When a single interstitial Ta atom in a-Si<sub>3</sub>N<sub>4</sub> (mean over cells' lowest sites) is calculated with HSE06 on r2SCAN geometries (remark: not checked against measurements; a learned potential made the glass; the guest binds to a flaw of the glass in some cells), the (4+/3+) defect level above the top of the valence band is 0.48 eV, the (3+/2+) defect level above the top of the valence band is 1.13 eV and the (2+/+) defect level above the top of the valence band is 1.67 eV.
When a Co interstitial in cubic yttrium oxide is calculated with HSE (remark: a lower state may be missing; less sure for a partly filled d or f shell; the host's gap may be too narrow; this method missed its lab check), the (3+/2+) defect level above the top of the valence band is 0.66 eV, the (3+/2+) defect level below the bottom of the conduction band is 4.99 eV, the (2+/+) defect level above the top of the valence band is 2.80 eV and the (2+/+) defect level below the bottom of the conduction band is 2.86 eV.